Computed values

B grain-boundary diffusion in fcc Ir along the Σ5 (210)[001] symmetric tilt boundary; DFT (PBEsol) (remark: the same calculation in r2SCAN missed its lab check); migration barrier of the interstitial B (along [001]) 1.63 eV; migration barrier of the interstitial B (along [1-20]) 2.11 eV